DFT results

r2SCAN with a full core hole run on a-InGaZnO4 model prepared by cooling at 3 K/ps, O atom (neighbours Zn at 1.95 Å (which has 4 O), In at 2.01 Å (4 O), In at 2.09 Å (5 O)), melt-quench model no. 2, without defects, 1 eV smearing, energy calibration from the experimental ZnO peak position (remark: such values missed their lab check; a learned potential made the glass) finished: O K-edge onset energy (σ = 0.25 Mb) = 530.99 eV, center of gravity of the O K-edge absorption from 528 to 548 eV = 538.20 eV, oxygen K-edge absorption peak energy (1st of 2 peaks) = 532.6 eV, position of the 2nd of 2 oxygen K-edge absorption peaks = 539.0 eV